crystal  case  method  remark  average anion displacement during polarization switching, measured against the cations [Å]  mean effective charge of an anion over its switching displacement [e]
polar orthorhombic (Pca21) HfO2 with Sc on 6.25% of the cation sites and compensating vacancies on 1.56% of the O sites  -1% biaxially strained (001) film, disorder represented by a single Hf30Sc2O63 SQS, concerted polarization flip, polar and spacer layers exchanging roles  r2SCAN+rVV10  -  0.555  -1.98
polar orthorhombic (Pca21) HfO2 with La on 6.25% of the cation sites and compensating vacancies on 1.56% of the O sites  biaxially strained (+2%) (111) film, single Hf30La2O63 SQS, coherent polarization reversal through the tetragonal structure  r2SCAN+rVV10  the tetragonal structure is distorted  0.484  -1.92